Relaxed structures from a DFT study of these cases:
- an N vacancy with added 2 H near the interface of Si3N4 on the polar faces of GaN
- an N vacancy near the interface of Si3N4 on the polar faces of GaN

They can include metastable forms and reference structures, such as a clean host or a free molecule. Learned potentials proposed many of the starting structures, and made any amorphous part.

A periodic cell (Ga75H23N145Si50, charge +1), relaxed in r2SCAN:
293
Lattice="11.4786 0 0 -0.4415 11.4701 0 -0.2932 -0.2245 23.9293" pbc="T T T"
H 7.261 10.279 0.029
N 10.162 1.222 0.445
N 0.032 6.624 0.549
N 9.182 4.397 0.688
N 1.685 0.42 0.843
N 6.992 1.951 0.792
N 3.834 2.706 0.842
N 0.761 3.559 0.84
N 6.128 4.972 0.768
N 2.167 8.848 0.842
N 10.541 9.626 0.79
N 4.299 11.084 0.789
N 3.053 5.77 0.864
N 8.303 7.346 0.932
N 5.264 8.072 0.896
N 7.421 10.392 1.018
Ga 8.737 2.485 1.246
Ga 9.236 10.96 1.325
Ga 6.531 0.26 1.448
Ga 0.405 1.67 1.36
Ga 5.69 3.157 1.403
Ga 10.952 4.868 1.421
Ga 4.747 6.257 1.413
Ga 1.783 7.022 1.375
Ga 10.134 7.832 1.353
Ga 0.842 10.173 1.398
Ga 3.369 0.892 1.461
Ga 2.582 4.08 1.469
Ga 7.843 5.55 1.461
Ga 3.916 9.329 1.5
Ga 6.997 8.603 1.564
N 0.361 1.728 3.339
N 8.801 2.48 3.259
N 10.975 4.823 3.339
N 10.106 7.832 3.314
N 9.226 10.917 3.307
N 6.537 0.174 3.403
N 3.474 0.93 3.41
N 5.652 3.237 3.361
N 2.573 3.992 3.41
N 7.874 5.529 3.38
N 4.81 6.309 3.383
N 1.691 7.079 3.362
N 3.912 9.348 3.421
N 0.816 10.107 3.375
N 7.004 8.596 3.467
Ga 7.015 1.976 3.946
Ga 1.683 0.434 3.994
Ga 10.099 1.218 3.987
Ga 3.898 2.717 4.024
Ga 0.807 3.496 3.997
Ga 9.22 4.243 3.959
Ga 6.09 5.01 3.998
Ga 3.022 5.797 3.987
Ga -0.054 6.593 4.025
Ga 8.353 7.318 4.011
Ga 2.126 8.848 4.034
Ga 10.534 9.625 3.99
Ga 7.461 10.407 4.013
Ga 5.234 8.07 4.064
Ga 4.346 11.141 4.059
N 7.013 1.96 5.918
N 9.237 4.236 5.904
N 6.091 5.002 5.935
N 1.69 0.434 5.97
N 10.107 1.197 5.952
N 3.896 2.719 5.976
N 0.818 3.495 5.956
N 3.016 5.796 5.955
N -0.072 6.577 5.979
N 8.342 7.309 5.951
N 5.241 8.08 6.004
N 2.14 8.859 5.989
N 10.532 9.611 5.959
N 7.465 10.383 5.972
N 4.347 11.138 6.007
Ga 7.879 5.497 6.484
Ga 6.568 0.183 6.59
Ga 3.449 0.943 6.622
Ga 0.389 1.717 6.622
Ga 8.77 2.461 6.56
Ga 5.671 3.21 6.566
Ga 2.584 4.011 6.598
Ga 10.989 4.777 6.578
Ga 4.783 6.285 6.59
Ga 1.707 7.073 6.608
Ga 10.078 7.849 6.632
Ga 7.024 8.589 6.592
Ga 3.908 9.35 6.626
Ga 0.813 10.13 6.632
Ga 9.229 10.89 6.612
N 7.858 5.427 8.388
N 8.77 2.445 8.515
N 5.656 3.179 8.52
N 11.009 4.792 8.536
N 4.79 6.279 8.544
N 6.563 0.162 8.553
N 3.455 0.941 8.586
N 0.409 1.724 8.603
N 2.592 4.016 8.565
N 1.704 7.084 8.56
N 10.04 7.871 8.611
N 7.042 8.579 8.558
N 3.921 9.332 8.577
N 0.824 10.13 8.612
N 9.241 10.895 8.575
Ga 9.232 4.24 9.053
Ga 6.099 4.959 9.089
Ga 10.109 1.213 9.188
Ga 7.003 1.948 9.171
Ga 3.895 2.73 9.208
Ga 0.846 3.518 9.234
Ga 3.016 5.803 9.204
Ga -0.077 6.613 9.164
Ga 8.275 7.18 9.163
Ga 5.275 8.06 9.162
Ga 2.153 8.852 9.234
Ga 7.473 10.384 9.177
Ga 4.341 11.125 9.175
Ga 1.716 0.432 9.29
Ga 10.55 9.661 9.304
N 9.229 4.335 10.996
N 10.095 1.298 11.13
N 7.006 1.956 11.146
N 6.126 4.939 11.06
N -0.142 6.741 11.09
N 5.429 8.046 11.11
N 7.476 10.445 11.146
N 4.316 11.093 11.127
N 3.902 2.768 11.179
N 0.842 3.585 11.238
Ga 7.899 5.728 11.22
N 3.026 5.851 11.164
N 2.215 8.851 11.198
N 1.764 0.476 11.295
N 10.654 9.862 11.345
Ga 10.962 4.931 11.607
Ga 7.381 8.532 11.574
Ga 6.517 0.15 11.723
Ga 8.774 2.586 11.666
Ga 4.86 6.258 11.669
Ga 4.034 9.257 11.725
Ga 3.54 0.979 11.822
Ga 5.684 3.208 11.756
Ga 1.652 7.095 11.814
Ga 9.967 8.106 11.791
Ga 9.172 11.059 11.843
Ga 0.376 1.762 11.852
Ga 2.619 4.09 11.916
Ga 1.004 10.147 12.024
H 0.209 1.581 13.388
H 3.965 1.177 13.483
N 8.902 3.006 13.523
N 8.099 5.886 13.534
N 6.135 -0.039 13.561
N 10.766 5.254 13.553
N 5.161 6.037 13.599
N 6.968 8.256 13.606
H 7.101 5.68 13.697
N 10.065 7.877 13.7
N 5.571 3.133 13.839
N 2.96 4.311 13.8
N 1.425 7.131 13.752
N 4.064 8.643 13.754
H 6.904 9.237 13.862
N 9.012 0.064 13.966
H -0.063 4.56 13.977
Si 9.171 4.604 14.024
N 1.591 9.836 13.981
H 6.546 3.318 14.096
H 4.285 9.58 14.132
Si 8.5 7.517 14.192
Si 5.416 7.561 14.245
Si -0.176 6.852 14.292
H 0.431 2.699 14.43
Si 4.566 4.606 14.359
Si 5.46 1.299 14.498
Si 2.377 8.351 14.502
H 9.325 11.054 14.507
Si 8.802 1.785 14.714
Si 6.96 11.305 14.692
N 0.532 3.455 15.116
N 7.205 1.459 15.28
Si 2.167 3.926 15.262
Si 0.883 10.619 15.259
N 1.493 0.831 15.498
N 9.19 4.393 15.696
N 10.655 10.661 15.682
N 3.357 2.738 15.832
N 4.615 0.431 15.894
N 10.078 1.884 15.898
N 5.687 7.66 15.927
N 8.47 7.894 15.878
N 6.589 10.181 15.912
N -0.379 6.793 16.031
N 4.718 4.822 16.085
Si 10.598 3.503 16.153
N 2.799 8.05 16.184
Si -0.132 0.829 16.281
Si 2.993 1.18 16.282
H 9.037 5.168 16.328
N 1.956 5.262 16.405
Si 7.03 8.605 16.483
Si 9.825 7.601 16.926
Si 4.361 7.931 16.937
N 1.281 10.05 16.901
Si 5.245 10.868 16.925
H 6.399 2.039 17.045
Si 4.531 3.327 16.98
Si 3.453 5.386 17.211
Si 0.505 5.754 17.173
Si -0.373 10.223 17.307
N 4.24 9.578 17.547
N 11.051 4.223 17.603
Si 2.494 9.18 17.617
N 5.677 2.336 17.71
H 6.809 6.057 17.84
N 2.574 1.358 17.926
N -0.167 0.339 18
N 10.309 8.931 17.952
N 9.391 6.445 18.093
N 4.07 6.688 18.111
N 6.842 0.112 18.167
N 3.493 3.992 18.193
N 7.08 8.769 18.174
H 2.04 0.614 18.348
N 0.601 6.749 18.6
H 8.713 2.146 18.688
Si 7.92 5.997 18.803
Si 2.667 2.728 18.944
Si 7.363 10.367 18.899
N 9.628 2.21 19.125
Si 10.049 3.887 19.054
Si 5.899 1.271 19.154
N 8.347 4.429 19.332
N 2.098 8.851 19.343
Si 10.35 0.694 19.43
Si 10.562 6.511 19.387
N 8.973 10.676 19.508
Si 6.496 8.124 19.746
Si 10.106 9.301 19.663
Si 4.275 6.269 19.843
N 4.971 -0.073 19.954
N 1.294 3.026 19.966
Si 1.602 7.267 19.957
N 3.817 2.291 20.116
N 10.923 4.971 20.075
N 5.423 4.896 20.169
N 2.562 5.857 20.276
N 7.495 6.859 20.258
N 9.893 7.772 20.324
N 4.887 7.92 20.283
N 6.634 9.756 20.33
N 6.4 2.47 20.362
Si 7.113 4.035 20.441
N 2.137 0.319 20.505
Si 1.119 4.648 20.621
N -0.034 9.891 20.612
Si 1.711 10.065 20.596
Si 3.771 0.734 20.802
Si 4.894 3.361 20.76
Si 4.772 9.736 20.817
N 10.983 0.935 21.136
Si 1.125 1.595 21.058
H -0.392 10.708 21.126
Si 8.693 7.371 21.485
H 0.16 8.229 21.532
N 0.7 7.364 21.568
N 3.129 9.875 21.684
Si 7.253 10.097 21.932
N 8.356 0.286 22.151
N 7.362 4.297 22.176
N 0.769 4.825 22.326
N 8.2 8.747 22.326
N 4.513 3.63 22.416
N 9.545 6.023 22.367
N 5.521 10.143 22.413
H 7.558 0.826 22.511
N 4.073 0.934 22.477
Si 9.799 1.254 22.51
N 1.672 2.296 22.539
N 10.119 3.029 22.523
H 5.492 6.113 22.568
Si -0.164 6.233 22.662
Si 8.967 4.39 22.843
Si 5.783 4.716 22.949
Si 0.377 3.346 23.049
Si 4.044 10.823 22.972
Si 3.423 2.399 23.053
H 1.93 8.623 23.749
H 10.183 9.39 23.698
H 5.009 7.906 23.806
H 7.954 7.273 23.851

A periodic cell (Ga75H23N145Si50, charge +1), relaxed in r2SCAN:
293
Lattice="11.4786 0 0 -0.4415 11.4701 0 -0.2932 -0.2245 23.9293" pbc="T T T"
H 7.258 10.283 0.028
N 10.159 1.22 0.445
N 0.03 6.622 0.551
N 9.181 4.396 0.689
N 1.682 0.419 0.845
N 6.989 1.952 0.793
N 3.833 2.704 0.842
N 0.759 3.557 0.841
N 6.127 4.971 0.768
N 2.162 8.847 0.845
N 10.538 9.625 0.793
N 4.298 11.081 0.787
N 3.049 5.769 0.867
N 8.301 7.345 0.932
N 5.261 8.071 0.898
N 7.419 10.392 1.018
Ga 8.734 2.486 1.249
Ga 9.233 10.959 1.328
Ga 0.402 1.669 1.363
Ga 5.688 3.157 1.406
Ga 10.95 4.867 1.425
Ga 4.744 6.255 1.416
Ga 1.779 7.021 1.38
Ga 10.131 7.831 1.357
Ga 0.838 10.172 1.402
Ga 6.529 0.26 1.45
Ga 3.367 0.891 1.461
Ga 2.58 4.078 1.471
Ga 7.842 5.55 1.463
Ga 3.913 9.328 1.502
Ga 6.994 8.603 1.565
N 0.355 1.73 3.341
N 8.795 2.485 3.263
N 10.968 4.826 3.344
N 10.1 7.834 3.318
N 9.22 10.919 3.31
N 6.532 0.177 3.405
N 3.469 0.932 3.41
N 5.648 3.24 3.363
N 2.567 3.993 3.412
N 7.869 5.533 3.382
N 4.805 6.309 3.386
N 1.683 7.08 3.366
N 3.906 9.35 3.422
N 0.809 10.109 3.379
N 6.998 8.598 3.468
Ga 1.677 0.437 3.995
Ga 10.092 1.221 3.991
Ga 7.01 1.98 3.95
Ga 3.894 2.72 4.026
Ga 0.8 3.499 4
Ga 9.213 4.248 3.968
Ga 6.087 5.013 4.005
Ga 3.016 5.798 3.991
Ga -0.062 6.596 4.033
Ga 8.347 7.32 4.016
Ga 2.12 8.85 4.036
Ga 10.527 9.626 3.996
Ga 7.455 10.409 4.015
Ga 5.228 8.071 4.066
Ga 4.341 11.143 4.06
N 7.006 1.966 5.922
N 9.225 4.247 5.914
N 6.088 5.008 5.942
N 1.683 0.439 5.972
N 10.098 1.204 5.956
N 3.89 2.724 5.977
N 0.807 3.502 5.959
N 3.007 5.8 5.959
N -0.085 6.584 5.989
N 8.333 7.315 5.956
N 5.231 8.082 6.004
N 2.131 8.863 5.99
N 10.523 9.614 5.967
N 7.457 10.388 5.974
N 4.341 11.142 6.006
Ga 7.87 5.51 6.507
Ga 6.561 0.189 6.591
Ga 3.443 0.947 6.622
Ga 0.381 1.722 6.622
Ga 8.762 2.471 6.568
Ga 5.665 3.217 6.574
Ga 2.575 4.014 6.599
Ga 10.978 4.782 6.589
Ga 4.775 6.287 6.595
Ga 1.697 7.077 6.612
Ga 10.062 7.853 6.65
Ga 7.013 8.593 6.595
Ga 3.899 9.354 6.624
Ga 0.805 10.134 6.633
Ga 9.22 10.896 6.614
N 7.846 5.454 8.415
N 8.761 2.464 8.522
N 5.651 3.19 8.525
N 10.996 4.8 8.549
N 4.779 6.28 8.546
N 6.556 0.171 8.555
N 3.449 0.947 8.585
N 0.4 1.729 8.602
N 2.58 4.017 8.564
N 1.69 7.09 8.565
N 10.015 7.876 8.637
N 7.021 8.588 8.554
N 3.907 9.34 8.574
N 0.815 10.136 8.615
N 9.23 10.904 8.578
Ga 9.21 4.264 9.078
Ga 6.095 4.969 9.115
Ga 10.098 1.226 9.184
Ga 6.995 1.957 9.175
Ga 3.89 2.737 9.208
Ga 0.835 3.522 9.236
Ga 3.004 5.803 9.2
Ga -0.091 6.621 9.173
Ga 8.233 7.186 9.217
Ga 5.256 8.063 9.161
Ga 2.146 8.857 9.233
Ga 7.46 10.385 9.173
Ga 4.333 11.131 9.174
Ga 1.711 0.442 9.287
Ga 10.541 9.672 9.3
N 9.21 4.363 11.008
N 10.085 1.304 11.125
N 6.1 4.937 11.07
N -0.148 6.751 11.11
N 5.399 8.044 11.104
N 7.474 10.411 11.143
N 4.313 11.097 11.127
N 7.004 1.953 11.15
N 3.895 2.77 11.176
N 0.829 3.584 11.238
N 3.002 5.843 11.154
N 2.211 8.855 11.199
N 1.765 0.486 11.291
Ga 7.853 5.715 11.42
N 10.66 9.877 11.364
Ga 10.954 4.932 11.611
Ga 7.372 8.481 11.551
Ga 6.519 0.139 11.718
Ga 8.77 2.6 11.666
Ga 4.833 6.257 11.673
Ga 9.964 8.114 11.748
Ga 4.033 9.263 11.728
Ga 3.542 0.987 11.822
Ga 5.676 3.208 11.764
Ga 1.658 7.096 11.809
Ga 9.16 11.066 11.829
Ga 0.367 1.762 11.851
Ga 2.608 4.085 11.917
Ga 1.016 10.162 12.008
H 0.204 1.563 13.387
N 8.2 5.916 13.439
H 3.966 1.179 13.482
N 8.93 3.023 13.515
N 6.14 -0.029 13.559
N 10.823 5.257 13.566
N 5.059 6.064 13.587
N 6.973 8.253 13.578
N 5.572 3.142 13.838
N 2.952 4.279 13.798
N 1.475 7.126 13.76
N 10.139 7.926 13.773
N 4.087 8.673 13.758
H 6.923 9.236 13.827
N 9.011 0.075 13.95
H -0.007 4.557 13.98
Si 9.162 4.645 13.998
N 1.588 9.821 13.98
H 6.542 3.359 14.085
H 4.319 9.609 14.13
Si 8.453 7.43 14.162
Si 5.427 7.549 14.228
H 10.337 8.849 14.174
Si 4.562 4.617 14.347
Si -0.082 6.778 14.331
H 0.433 2.69 14.426
Si 5.47 1.313 14.495
Si 2.42 8.359 14.502
H 9.327 11.089 14.498
Si 8.802 1.808 14.7
Si 6.965 11.312 14.687
N 0.539 3.435 15.124
N 7.211 1.468 15.275
Si 2.175 3.904 15.264
Si 0.918 10.619 15.266
N 1.502 0.826 15.503
N 9.201 4.403 15.675
N 10.676 10.633 15.661
N 3.369 2.727 15.838
N 8.489 7.885 15.844
N 4.626 0.425 15.894
N 10.078 1.874 15.891
N 5.705 7.656 15.914
N 6.607 10.182 15.905
N -0.355 6.776 16.046
Si 10.595 3.499 16.14
N 4.716 4.82 16.079
N 2.817 8.044 16.184
Si -0.132 0.818 16.267
Si 3.007 1.173 16.29
H 9.018 5.152 16.329
N 1.957 5.246 16.407
Si 7.046 8.601 16.467
Si 9.827 7.581 16.922
Si 4.382 7.922 16.93
N 1.299 10.044 16.904
Si 5.258 10.863 16.92
H 6.408 2.037 17.044
Si 4.542 3.327 16.978
Si 3.46 5.381 17.205
Si 0.514 5.726 17.192
Si -0.359 10.207 17.302
N 4.258 9.569 17.545
N 11.047 4.208 17.601
Si 2.514 9.169 17.619
N 5.687 2.334 17.71
H 6.812 6.045 17.834
N 2.579 1.352 17.93
N 10.315 8.917 17.94
N -0.169 0.323 17.982
N 9.393 6.433 18.09
N 4.079 6.682 18.106
N 6.852 0.108 18.164
N 3.502 3.989 18.193
N 7.096 8.761 18.161
H 2.047 0.608 18.355
N 0.606 6.735 18.608
H 8.727 2.128 18.656
Si 7.921 5.984 18.8
Si 2.674 2.726 18.943
Si 7.371 10.359 18.891
N 9.63 2.196 19.119
Si 10.049 3.873 19.054
Si 5.908 1.266 19.152
N 8.349 4.418 19.331
N 2.106 8.841 19.341
Si 10.355 0.682 19.424
Si 10.564 6.498 19.388
N 8.981 10.664 19.501
Si 6.503 8.118 19.737
Si 10.111 9.29 19.654
Si 4.282 6.262 19.839
N 4.975 -0.076 19.95
N 1.298 3.021 19.964
Si 1.608 7.26 19.962
N 3.819 2.287 20.118
N 10.924 4.958 20.074
N 5.429 4.889 20.168
N 2.569 5.851 20.277
N 7.5 6.852 20.252
N 9.896 7.763 20.32
N 4.894 7.915 20.276
N 6.64 9.749 20.322
N 6.403 2.463 20.365
Si 7.116 4.026 20.442
N 2.141 0.313 20.505
Si 1.122 4.641 20.623
N -0.028 9.884 20.598
Si 1.718 10.059 20.591
Si 3.776 0.729 20.801
Si 4.898 3.355 20.762
Si 4.777 9.731 20.812
N 10.987 0.929 21.13
Si 1.128 1.59 21.057
H -0.388 10.7 21.112
Si 8.695 7.364 21.482
H 0.162 8.224 21.531
N 0.702 7.359 21.57
N 3.135 9.87 21.679
Si 7.257 10.09 21.927
N 8.36 0.279 22.146
N 7.363 4.293 22.176
N 0.77 4.82 22.327
N 8.203 8.741 22.321
N 4.515 3.626 22.416
N 9.548 6.018 22.365
N 5.526 10.14 22.407
H 7.561 0.82 22.502
N 4.075 0.929 22.475
Si 9.8 1.249 22.508
N 1.673 2.292 22.538
N 10.12 3.023 22.522
H 5.494 6.11 22.566
Si -0.163 6.229 22.665
Si 8.968 4.385 22.844
Si 0.378 3.341 23.05
Si 5.784 4.713 22.951
Si 4.048 10.819 22.97
Si 3.425 2.395 23.053
H 10.179 9.389 23.701
H 5.005 7.903 23.807
H 1.924 8.621 23.752
H 7.953 7.272 23.851

A periodic cell (Ga75H23N145Si50, charge +1), relaxed in r2SCAN:
293
Lattice="11.4786 0 0 -0.4415 11.4701 0 -0.2932 -0.2245 23.9293" pbc="T T T"
H 7.256 10.281 0.028
N 10.17 1.226 0.444
N 0.044 6.626 0.547
N 9.193 4.399 0.688
N 1.698 0.43 0.839
N 7.003 1.956 0.803
N 3.848 2.71 0.843
N 0.772 3.562 0.838
N 6.142 4.975 0.77
N 2.184 8.853 0.832
N 10.551 9.632 0.786
N 4.314 11.085 0.788
N 3.071 5.772 0.865
N 8.316 7.35 0.934
N 5.279 8.074 0.902
N 7.429 10.394 1.015
Ga 8.748 2.492 1.25
Ga 10.146 7.836 1.348
Ga 9.241 10.967 1.317
Ga 0.414 1.674 1.357
Ga 5.702 3.164 1.408
Ga 10.96 4.869 1.417
Ga 4.764 6.258 1.419
Ga 1.799 7.026 1.362
Ga 0.857 10.179 1.38
Ga 6.543 0.263 1.452
Ga 3.384 0.896 1.455
Ga 2.593 4.083 1.465
Ga 7.856 5.555 1.463
Ga 3.932 9.332 1.501
Ga 7.011 8.607 1.569
N 0.367 1.737 3.337
N 8.808 2.497 3.269
N 10.978 4.827 3.337
N 1.71 7.087 3.35
N 10.121 7.843 3.314
N 9.228 10.932 3.3
N 6.551 0.181 3.41
N 3.488 0.94 3.406
N 5.665 3.25 3.369
N 2.58 4 3.409
N 7.885 5.543 3.386
N 4.827 6.314 3.392
N 3.928 9.354 3.423
N 0.835 10.12 3.356
N 7.018 8.602 3.475
Ga 1.695 0.448 3.981
Ga 10.103 1.231 3.989
Ga 7.024 1.984 3.953
Ga 3.909 2.729 4.021
Ga 0.813 3.505 3.995
Ga 9.223 4.259 3.976
Ga 6.109 5.02 4.016
Ga 3.036 5.803 3.984
Ga -0.032 6.594 4
Ga 8.367 7.326 4.016
Ga 2.137 8.857 4.021
Ga 10.55 9.652 3.958
Ga 7.471 10.411 4.024
Ga 5.249 8.075 4.074
Ga 4.358 11.15 4.056
N 7.017 1.967 5.927
N 9.227 4.264 5.929
N 10.555 9.661 5.918
N 1.7 0.46 5.957
N 10.103 1.216 5.957
N 3.903 2.737 5.971
N 0.815 3.511 5.955
N 6.116 5.018 5.958
N 3.031 5.804 5.955
N -0.041 6.574 5.951
N 8.379 7.329 5.969
N 5.259 8.084 6.021
N 2.147 8.871 5.977
N 7.472 10.378 5.991
N 4.356 11.15 6.003
Ga 7.89 5.539 6.547
Ga 10.147 7.885 6.526
Ga 6.575 0.187 6.599
Ga 3.459 0.96 6.612
Ga 0.39 1.732 6.617
Ga 8.768 2.482 6.575
Ga 5.677 3.221 6.571
Ga 2.583 4.02 6.596
Ga 10.984 4.789 6.583
Ga 4.793 6.287 6.605
Ga 1.726 7.083 6.598
Ga 7.045 8.58 6.625
Ga 3.915 9.363 6.611
Ga 0.832 10.159 6.614
Ga 9.235 10.905 6.611
N 8.752 2.479 8.531
N 5.638 3.164 8.523
N 10.976 4.81 8.546
N 7.822 5.468 8.461
N 10.262 8.012 8.495
N 6.565 0.154 8.563
N 3.457 0.957 8.568
N 0.395 1.74 8.596
N 2.572 4.022 8.561
N 4.779 6.276 8.562
N 1.705 7.098 8.55
N 7.034 8.554 8.603
N 3.898 9.355 8.557
N 0.858 10.18 8.593
N 9.232 10.91 8.58
H 9.27 7.9 8.675
Ga 9.192 4.279 9.108
Ga 10.09 1.242 9.187
Ga 6.992 1.945 9.185
Ga 3.872 2.731 9.217
Ga 0.825 3.529 9.238
Ga 6.045 4.911 9.151
Ga 2.997 5.802 9.207
Ga -0.057 6.603 9.162
Ga 5.196 8.086 9.17
Ga 2.142 8.87 9.23
Ga 7.469 10.373 9.206
Ga 4.329 11.141 9.178
Ga 1.728 0.471 9.285
Ga 10.612 9.78 9.322
Ga 7.712 7.016 9.61
N 9.173 4.357 11.036
N 10.07 1.301 11.125
N 6.012 4.878 11.114
N -0.162 6.732 11.081
N 5.348 8.056 11.111
N 4.282 11.098 11.117
N 6.979 1.955 11.157
N 3.844 2.745 11.172
N 0.805 3.583 11.237
N 2.974 5.841 11.154
N 2.18 8.855 11.189
N 7.457 10.449 11.161
N 1.731 0.474 11.269
N 10.633 9.864 11.363
Ga 10.928 4.925 11.623
Ga 7.749 5.579 11.605
Ga 6.477 0.154 11.723
Ga 8.751 2.582 11.684
Ga 4.788 6.26 11.708
Ga 9.914 8.076 11.67
Ga 7.224 8.613 11.73
Ga 0.354 1.756 11.848
Ga 5.608 3.151 11.799
Ga 1.633 7.097 11.806
Ga 3.988 9.281 11.756
Ga 3.492 0.968 11.87
Ga 2.589 4.08 11.925
Ga 9.149 11.073 11.862
Ga 0.99 10.157 12.017
H 0.204 1.551 13.383
H 3.802 1.121 13.457
N 8.932 2.984 13.534
N 8.179 5.856 13.493
N 6.101 -0.018 13.555
N 10.812 5.243 13.57
N 5.045 6.098 13.603
N 6.996 8.3 13.605
N 1.442 7.135 13.748
N 10.071 7.899 13.714
N 2.954 4.289 13.8
N 4.079 8.69 13.751
N 9.025 0.026 13.928
N 5.564 3.118 13.87
H 0 4.559 13.983
Si 9.169 4.604 14.033
N 1.579 9.816 13.971
H 6.542 3.351 14.076
H 10.269 8.831 14.093
H 4.299 9.628 14.125
Si 8.375 7.432 14.162
Si 5.497 7.613 14.196
Si -0.122 6.788 14.312
H 0.443 2.678 14.432
Si 4.561 4.648 14.357
Si 2.418 8.351 14.494
H 9.33 11.03 14.488
Si 5.568 1.315 14.572
Si 6.961 11.191 14.625
Si 8.818 1.745 14.702
N 0.544 3.428 15.123
N 7.244 1.388 15.27
Si 2.178 3.905 15.266
Si 0.921 10.611 15.265
N 1.512 0.817 15.506
N 9.205 4.373 15.703
N 10.681 10.625 15.661
N 3.365 2.735 15.847
N 4.648 0.446 15.909
N 10.091 1.851 15.889
N 5.708 7.65 15.906
N 8.485 7.858 15.855
N 6.605 10.178 15.929
N -0.366 6.779 16.032
N 4.717 4.826 16.087
Si 10.606 3.477 16.151
N 2.817 8.041 16.176
Si -0.117 0.805 16.273
Si 3.017 1.176 16.289
H 9.04 5.14 16.342
N 1.958 5.25 16.403
Si 7.044 8.593 16.453
Si 9.818 7.574 16.919
Si 4.389 7.921 16.911
N 1.302 10.034 16.901
Si 5.277 10.863 16.928
Si 4.543 3.333 16.982
H 6.426 2.053 17.066
Si 3.458 5.387 17.207
Si 0.514 5.732 17.18
Si -0.354 10.194 17.301
N 4.261 9.57 17.536
N 11.062 4.202 17.603
Si 2.523 9.166 17.614
N 5.697 2.349 17.719
H 6.819 6.04 17.838
N 2.59 1.348 17.932
N 10.314 8.91 17.939
N -0.157 0.312 17.986
N 9.402 6.423 18.094
N 4.077 6.69 18.104
N 6.861 0.115 18.176
N 3.502 3.994 18.198
N 7.099 8.76 18.158
H 2.065 0.6 18.358
N 0.611 6.737 18.6
H 8.736 2.126 18.665
Si 7.929 5.981 18.802
Si 2.68 2.725 18.943
Si 7.379 10.356 18.888
N 9.643 2.194 19.118
Si 10.06 3.872 19.055
Si 5.915 1.268 19.158
N 8.358 4.415 19.337
N 2.115 8.842 19.339
Si 10.365 0.677 19.422
Si 10.572 6.498 19.386
N 8.988 10.662 19.504
Si 6.511 8.118 19.729
Si 10.117 9.288 19.652
Si 4.287 6.267 19.833
N 4.983 -0.076 19.954
N 1.305 3.02 19.966
Si 1.615 7.26 19.954
N 3.825 2.289 20.12
N 10.934 4.96 20.075
N 5.436 4.892 20.169
N 2.575 5.851 20.275
N 7.507 6.852 20.253
N 9.905 7.762 20.32
N 4.902 7.915 20.276
N 6.649 9.747 20.323
N 6.409 2.464 20.373
Si 7.123 4.027 20.444
N 2.15 0.312 20.509
Si 1.133 4.643 20.619
N -0.02 9.883 20.596
Si 1.727 10.057 20.59
Si 3.784 0.73 20.802
Si 4.904 3.359 20.762
Si 4.787 9.729 20.811
N 10.996 0.929 21.132
Si 1.137 1.59 21.057
H -0.38 10.697 21.112
Si 8.702 7.365 21.48
H 0.17 8.225 21.526
N 0.711 7.361 21.566
N 3.144 9.868 21.682
Si 7.267 10.089 21.924
N 8.37 0.28 22.147
N 7.372 4.295 22.179
N 0.782 4.823 22.325
N 8.214 8.741 22.325
N 4.524 3.63 22.418
N 9.557 6.02 22.366
N 5.537 10.139 22.409
H 7.57 0.82 22.499
N 4.085 0.931 22.478
Si 9.81 1.252 22.503
N 1.683 2.294 22.539
N 10.13 3.027 22.521
H 5.503 6.114 22.569
Si -0.153 6.232 22.657
Si 8.978 4.389 22.841
Si 5.794 4.717 22.95
Si 0.389 3.345 23.046
Si 4.059 10.82 22.967
Si 3.436 2.398 23.051
H 1.956 8.628 23.739
H 10.184 9.392 23.694
H 5.025 7.906 23.812
H 7.964 7.28 23.852
